Simulation summary

Within GGA-PBEsol, cubic perovskite caesium cadmium fluoride (space group Pm-3m, no. 221) (remark: without LO-TO splitting) is found to have a top zone-centre optical mode of 374 cm^-1.
Within r2SCAN meta-GGA, GaBAs2 (space group R-3m) is found to have an average volume per atom of 16 A^3/atom.